compound & symmetry & system & functional & volume [Å³/atom] \\
\hline
LiPtO6Cl & P312 & - & RPBE & 12 \\
rhombohedral MgCdSn$_{2}$O$_{6}$ & R3 & (11$\bar{2}$0) plane strained biaxially by -0.75% & SevenNet-l3i5+D3(BJ) (machine-learned potential) & 12 \\